HSE06 on r2SCAN geometries run on amorphous In-Ga oxide (In:Ga = 1:1), O atom (of a hydroxyl; neighbours In at 2.14 Å (which has 5 O), In at 2.19 Å (5 O), In at 2.34 Å (5 O); H at 1.020 Å; 1.02 Å from the defect) at interstitial H (charge -1; as a hydroxyl; nearest metals Ga at 2.5 Å, In at 2.5 Å, In at 2.7 Å, In at 2.7 Å and In at 2.8 Å) (remark: such values missed their lab check; a learned potential made the glass; it may ionize in a larger cell; metals trap two of the electrons, and in HSE06 such forms are almost never as stable as charge +1; includes a lasting rearrangement of the glass; the sign means little, as η is near 1) finished: quadrupole coupling C_Q of ¹⁷O = 3.10 MHz, field-gradient asymmetry η = 1